Calculated properties

According to HSE06 with r2SCAN's spin-orbit shift, a vertical WSSe/GeSe heterostructure of monolayers has a calculated Eg(GeSe) of 1.82 eV and a calculated Eg(WSSe) of 1.90 eV.
At the HSE06 with r2SCAN's spin-orbit shift level, a vertical MoTeS/Mo0.75W0.25Te2 heterostructure of monolayers shows a calculated Eg(Mo0.75W0.25Te2) of 1.33 eV and a calculated Eg(MoTeS) of 1.49 eV.
At the HSE06 with r2SCAN's spin-orbit shift level, a vertical BN/ZrNI heterostructure of monolayers shows a calculated Eg(ZrNI) of 1.17 eV and a calculated Eg(BN) of 5.65 eV.
At the HSE06 with r2SCAN's spin-orbit shift level, a vertical Bi2Se3/MoS2 heterostructure of monolayers shows a calculated Eg(MoS2) of 2.07 eV and a calculated Eg(Bi2Se3) of 0.915 eV.
According to HSE06 with r2SCAN's spin-orbit shift, a vertical MoSeTe/WS2 heterostructure of monolayers has a calculated Eg(WS2) of 2.04 eV and a calculated Eg(MoSeTe) of 1.59 eV.
At the HSE06 with r2SCAN's spin-orbit shift level, a vertical GaS/In2Se3-tet heterostructure of monolayers shows a calculated Eg(In2Se3-tet) of 1.50 eV and a calculated Eg(GaS) of 3.30 eV.
At the HSE06 with r2SCAN's spin-orbit shift level, a vertical InOBr/CdPSe3 heterostructure of monolayers shows a calculated Eg(CdPSe3) of 2.37 eV and a calculated Eg(InOBr) of 3.65 eV.
According to HSE06 with r2SCAN's spin-orbit shift, a vertical PbI2/PtSeTe heterostructure of monolayers has a calculated Eg(PtSeTe) of 1.13 eV and a calculated Eg(PbI2) of 2.54 eV.
According to HSE06 with r2SCAN's spin-orbit shift, a vertical SnSe2/ZnPS3 heterostructure of monolayers has a calculated Eg(ZnPS3) of 3.43 eV and a calculated Eg(SnSe2) of 1.45 eV.
At the HSE06 with r2SCAN's spin-orbit shift level, a vertical Mo0.75W0.25Se2/HfNI heterostructure of monolayers shows a calculated Eg(HfNI) of 1.37 eV and a calculated Eg(Mo0.75W0.25Se2) of 1.78 eV.
At the HSE06 with r2SCAN's spin-orbit shift level, a vertical LaOBr/ZrSe2 heterostructure of monolayers shows a calculated Eg(ZrSe2) of 1.08 eV and a calculated Eg(LaOBr) of 5.54 eV.
According to HSE06 with r2SCAN's spin-orbit shift, a vertical PtTeSe/PtSeTe heterostructure of monolayers has a calculated Eg(PtSeTe) of 1.13 eV and a calculated Eg(PtTeSe) of 1.13 eV.